RPBE on rescaled r²SCAN geometries predicts that cleavage fracture on a (111) plane decorated with Ag_Cu substitutional defects in copper (#225) (silver sheet concentration 4.52/nm², equivalent to 1 in every 4 primitive planar cells, neutral supercell, split at an interlayer distance of 2.06 Å) (remark: not checked against measurements) has a change in rigid work of separation per Ag atom relative to the pure crystal of -0.36 eV, a rigid-block cohesive strength estimated at the separation of maximum traction in r2SCAN of 15.5 GPa and a relative change in cohesive strength vs. the pure crystal (estimated at the r2SCAN peak-stress separation) of -10.3 %.